{"formula": "HfSeS", "sg": "Cm", "xc": "MS2", "remark": "doubtful: it includes the strain energy of another functional's geometry", "energy of mixing from HfSe2 and HfS2 in the P-3m1 structure [meV/atom]": 1.549}